- Rh(hfac)(CO)2 adsorbed on Rh(111), hfac: hexafluoroacetylacetonate: rev-vdW-DF2 shortest bond from adsorbate Rh to surface Rh 2.49 Å, shortest bond from adsorbate C to surface Rh 1.97 Å, shortest bond from adsorbate O to surface Rh 2.34 Å, longest Rh-C bond length within the adsorbate 2.03 Å, longest C-O bond length within the adsorbate 1.35 Å, longest Rh-O bond length within the adsorbate 2.16 Å